{"compound": "Ba1 Ru2 S1 Sb2", "space_group": "P4/mmm, no. 123", "method": "PET-OMat-S (machine-learned potential)", "formation energy [eV/atom]": -0.33}